DFT results

We ran vdW-DF-cx on a chlorine dopant on a fluorine site (next to 1 Al) in weberite (Na2MgAlF7) (1-in-28 replacement) (remark: doubtful: it includes the strain energy of another functional's geometry) and found that its energy of substitution is 2.50 eV.
When Pb substituting for In in Zr2InSn in P4/mmm (1 in 8) is calculated with HSE, the DOS within ~0.4 eV of EF is 0.419 states/eV per atom.
We ran HSE12 on a (100) film of KNa2VO4 (about 14 Å thick (on the ordered crystal's own axes), with S for the outermost O) and found that its IP is 7.26 eV.
We ran r²SCAN on an iridium dopant on a tantalum site in rock-salt tantalum carbide (1-in-16 replacement) and found that its a-axis length is 4.459 Å, its doped-site bond distance d_avg, averaged over the 6 nearest neighbours is 2.227 Å and its per-atom volume change ΔV/V0 is -0.229 %.